Computed values

Co₂FePb (Fm-3m)
functional: r2SCAN meta-GGA
net magnetic moment μ: 1.50 μB per atom